First-principles data

When VMoO5 (space group P4/n) is calculated with r²SCAN+D3(BJ), the magnetic moment per atom is 0.14 μB/atom.
When TiRhAl2 (space group I4/mmm) (at 4.5 GPa) is calculated with HISS, the magnetic moment per atom is 0.29 μB/atom.